We ran AM05 on orthorhombic MgGaAlO4 (space group Imma, #74) (+3% biaxial strain parallel to (001), zero out-of-plane strain) and found that its hole effective mass (harmonic mean over directions) is 1.661 m_0.
When tetragonal HfSi5N8 (space group I-4, #82) is calculated with GFN1-xTB (tight binding) (remark: doubtful), the hole effective mass (harmonic mean over directions) is 3.435 m_0.
We ran vdW-DF-cx on monoclinic TaVNb2O10 (space group Cm, #8) (pressurized to 2.5 GPa) (remark: doubtful: the cells may differ in a second way, such as a distortion that only some of them made, so their differences needn't come from the stated change) and found that its hole effective mass (harmonic mean over directions) is 2.294 m_0.
When BeBr2 (space group Ibam) is calculated with r²SCAN+D3(BJ), the hole effective mass (harmonic mean over directions) is 2.493 m_0.
We ran PBE+D3(BJ) on orthorhombic TiMoN2F4 (space group Amm2, #38) (remark: doubtful) and found that its hole effective mass (harmonic mean over directions) is 0.630 m_0.
When rhombohedral Li2HfWO6 (space group R3, #146) (under uniaxial strain of +3.6% in the [0001] direction, other dimensions fixed) is calculated with DFT-PBE, the hole effective mass (harmonic mean over directions) is 1.987 m_0, the ΔE vs. the undeformed cell is 9.921 meV/atom and the stress along the uniaxial loading direction (positive for tension) is 8.350 GPa.
We ran DFT-PBEsol on rhombohedral MgZnSn2O6 (space group R3, #146) and found that its hole effective mass (harmonic mean over directions) is 2.028 m_0, its G_Hill is 63.47 GPa, its Young's modulus (Voigt–Reuss–Hill average) is 167.6 GPa, its elastic stiffness c11 is 289.1 GPa and its elastic stiffness c12 is 135.8 GPa.
We ran DFT-PBEsol on orthorhombic Pb2ZrTiO6 (space group Pmm2, #25) (+1.6% biaxial strain parallel to (001), zero out-of-plane strain) (remark: doubtful) and found that its hole effective mass (harmonic mean over directions) is 0.558 m_0.
When monoclinic InGa3Al2N6 (space group Cm, #8) is calculated with DFT-PBEsol, the hole effective mass (harmonic mean over directions) is 0.592 m_0.
We ran DFT-PBEsol on tetragonal Na3AsS4 (space group P-421c, #114) and found that its hole effective mass (harmonic mean over directions) is 1.019 m_0.
We ran AM05 on SiGe3C4 (space group P-43m) (+1% uniaxial strain along [001]) and found that its hole effective mass (harmonic mean over directions) is 0.477 m_0.
When TiSiSe4 (space group P2) is calculated with LDA+U (remark: doubtful: it relaxed to a cell whose proportions differ from the given one's by over 8%), the hole effective mass (harmonic mean over directions) is 0.818 m_0.